DFT results

r²SCAN on r²SCAN+rVV10 geometries predicts that an O atom (in CH2O; bonded to C, and to 2 Mo of the surface) of the adsorbed product of the step OMe* → H2C=O* + H* (earlier: OMe is adsorbed alone) on bare Mo(110) (coverage 0.89 per nm²) (remark: the product may have lower forms) has a Q_Bader of O (ground state) of -1.11 e, a final-state partial charge on O from Bader analysis, including the charge of the core hole of -0.74 e and a Bader electrons gained by the adsorbate upon core-hole creation (overestimates the charge transfer) of 0.64.

transition-state theory on ωB97M-V//r²SCAN+rVV10 gives the reaction O-[C3H9Si]* + MoO2Br2 → O-MoOBr2(O[C3H9Si])* at a full inhibitor layer of (dimethylamino)trimethylsilane (bound by SiMe3(NMe2) + H* → SiC3H9* + C2H7N; 2.8 per nm²) on amorphous SiO2 with 4.1 OH per nm² (1.45 nm² cell, gas at 10 Pa) (remark: not checked against measurements; one patch of a glass that a learned potential made; the product can fall back, so it assumes a further step that takes 1 s; the slab has a lower form; with estimated vibrations) a log10(r_net / s⁻¹) per site at 250 °C, competing reactions neglected of -12.1, a log10(r_net / s⁻¹) per site at 400 °C, competing reactions neglected of -12.1 and a log10(r_net / s⁻¹) per site at 550 °C, competing reactions neglected of -12.5.

r²SCAN+rVV10//rev-vdW-DF2 predicts that the reaction Ru(EtCp)(dmpd)* → Ru(EtCp)* + dmpd* on Ru(0001) precovered with 5.0 O per nm² (1.59 nm² cell, dmpd: 2,4-dimethylpentadienyl) (remark: the same calculation in rev-vdW-DF2 missed its lab check on clean surfaces' barriers; the barrier may be too high, as the path starts above the reactants' lowest state; the path may rise further; only an estimate, as no saddle converged) has a forward barrier Ea,fwd, referenced to the adsorbed reactant of 2.01 eV and an Ea,app (from the gas-phase reactant) of 0.12 eV.

RPBE//rev-vdW-DF2 gives the (10-11) surface of WAl5 in P6322 (outer planes as cut: Al/Al/Al/Al at depths of 0.0/0.3/0.6/0.9 Å, number 1 by rising energy of 2 such terminations, which differ deeper down) (remark: not checked against measurements) a work function φ of 4.27 eV.

optB86b-vdW on r²SCAN geometries predicts that palladium impurity atoms dissolved in orthorhombic nickel monosilicide (NiSi) in Pnma (chemical potentials bounded by the elemental phases or spontaneous vacancy formation, competing compounds not considered) (remark: not checked against measurements) has an equilibrium Ea for interstitial diffusion from the ground-state site, Ni-rich of 3.09 eV and an equilibrium Ea for interstitial diffusion from the ground-state site, Si-rich of 3.99 eV.

DFT-r2SCAN gives an O atom (bonded to 1 In, 1 Ga and 1 Zn; 3.74 Å from the defect) at an O vacancy (charge +2; the missing O was bonded to 2 In, 1 Ga and 1 Zn; nearest metals Zn at 1.8 Å, Ga at 2.5 Å, In at 2.6 Å, In at 2.7 Å and Zn at 3.5 Å) in amorphous In-Ga-Zn-O (In:Ga:Zn = 4:2:3) (remark: not checked against measurements; a learned potential made the glass; the structure isn't a minimum in HSE06; without the cell's charged background, about 0.2 eV higher per unit of positive charge; with the core hole its sign may differ) an O 1s XPS binding energy shift (initial-state approximation) referenced to the mean of all O sites in the defect-free film of -0.25 eV and an O 1s binding energy shift in the initial-state approximation, relative to the same atom without the defect of -0.21 eV.

r²SCAN+rVV10 with PBEsol's Born charges and ε∞ predicts that a (001) superlattice of perovskite SrTiO3 and BaZrO3 (3 and 1 cation planes in turn, stress-free, space group Pc, pseudocubic axes a ≤ b, single domain at 0 K and fixed strain) (remark: this method missed its lab check; the cell is polar, so this may be a frozen ferroelectric's response; omits the quantum motion that keeps real SrTiO3 non-polar) has an isotropic average of the static dielectric tensor of 61.4, an out-of-plane static dielectric constant of 82.1, a total (electronic + ionic) dielectric constant along a of 51.0, a static dielectric tensor component εbb of 51.0 and a static dielectric constant along c of 82.1.

DFT (LDA) predicts that w-ZnO:Sr with Sr at 4.17% of cation sites (zero external stress, single Zn46Sr2O48 SQS cell, lowest-lying free (unconstrained) switching path found, 48-f.u. cell) (remark: not checked against measurements) has a polarization switching barrier of 59.3 meV per formula unit.

DFT-r2SCAN predicts that orthorhombic SrPdIn4 in Cmcm (crystal structure from r2SCAN, cell edges a, c, b in order of increasing length) has a ballistic conductance per unit area across the (001) plane of 0.415 ×10¹⁵ S/m², a ballistic conductance per unit area across the (100) plane of 0.524 ×10¹⁵ S/m², a ballistic conductance per unit area across the (010) plane of 0.370 ×10¹⁵ S/m², a ballistic conductance per unit area across the (110) plane of 0.518 ×10¹⁵ S/m², a ballistic conductance per unit area across the (101) plane of 0.493 ×10¹⁵ S/m² and a ballistic conductance per unit area across the (011) plane of 0.420 ×10¹⁵ S/m².

r²SCAN+rVV10 gives w-Al0.67Sc0.33N:B with B at 8.33% of cation sites (0 GPa, Al28Sc16B4N48 quasirandom supercell, single configuration) (remark: this method missed its lab check) an optical dielectric constant normal to the c-axis of 5.12 and an electronic dielectric constant along [0001] of 5.35.

transition-state theory on r²SCAN+rVV10 predicts that the reaction Si-O + HF → Si-F + H-O of one molecule with one Si-O bond in Si28B6P4O75 model of BPSG with three B and two P for every 14 Si (site selected as typical, Si–O distance 1.61 Å, first shell of 4 O for the attacked Si and 2 Si for the leaving O, Si–O–Si = 150°) (remark: not checked against measurements; the glass is a bond-switching model; no tunnelling or back reaction) has a common logarithm of the preexponential factor A in s⁻¹ (T = 900 °C, zero-point contribution included) of 11.7.

DFT-r2SCAN gives a Si DB with three O nearest neighbours near the interface of SiO2/4H-SiC, polar faces (4.6 Å into the amorphous SiO2 from interface 1, the Si face, (0001), of 4H-SiC against SiO2, total charge 0, reaction: Si-F + H2O → Si-OH + HF) (remark: one path at one site in one model; not checked against measurements) a reaction energy of 0.42 eV.